[r2SCAN+SOC] Pd₂Sn (P-62m), (10-10) surface, film 6.4 angstroms in thickness: work function φ = 4.6 eV
[DFT-PBEsol] MgScPt (Pnma), (001) surface, 8.3 Å film: work function φ = 3.5 eV
[DFT-PBEsol] Ir₄Ni (R-3m), (0001) surface, film 10.7 angstroms in thickness: work function φ = 5.6 eV
[DFT-PBEsol] cubic Rb₂PdI₆, (1 1 1) surface, film 19.1 angstroms in thickness (remark: doubtful): work function φ = 5.3 eV
[DFT-r2SCAN] PdNi₇ (R-3m), (11-20) surface, film 6.3 angstroms in thickness: work function φ = 4.4 eV
[DFT (LDA)] NiSi₂, (311)-oriented film, ~15 Å thick, outermost Si replaced by Al: work function φ = 4.8 eV
[DFT-r2SCAN] TaRh₃ (P6₃/mmc), (0001) surface, film 6.6 angstroms in thickness: work function φ = 5.0 eV
[DFT-HSE06] CaNiCN (P4/nmm), (1 0 0) surface, film 10.3 angstroms in thickness: work function φ = 2.9 eV